1. crystalline RuTa on amorphous HfSiO4: r²SCAN with HSE06 band edges (remark: a learned potential made the glass; doubtful) Schottky barrier height for holes 4.301 eV